First-principles data

YB6 (yttrium hexaboride) (#221), Hf_Y, on 1 of 8 sublattice sites by DFT (PBEsol) => density of states within about 0.4 eV of the Fermi level 0.123 states/eV per atom